Simulation summary

* Ta2Nb2VN5 (space group Imm2), at 2 GPa: LDA density of states within about 0.2 eV of the Fermi energy 0.433 states/eV per atom
* Li2Br3 (space group R-3c, #167): PBEsol density of states within about 0.2 eV of the Fermi energy 1.044 states/eV per atom